r²SCAN ΔSCF on r²SCAN+rVV10 geometries gives a surface Hf atom (bonded to 6 O, and to Ru of the adsorbate; 1.9 Å below the adsorbate-free surface's top heavy atom) beside the adsorbed product of the step O-H* + RuCp2 → O-Ru(C5H5)* + CpH on hydroxylated monoclinic HfO2(-111) surface (2.3 terminal OH/nm², 2.3 bridging OH/nm²) (adsorbed at a surface density of 0.76 × 10¹⁴ per cm²) (remark: its lab check passed, but had no case like this; its calibration, in a metal, may not carry over; the product may have lower forms; less sure for a transition metal in a compound) a Hf 4f7/2 binding energy (referenced to the vacuum level of the adsorbate-free surface, calibrated to one measured line) of 21.00 eV.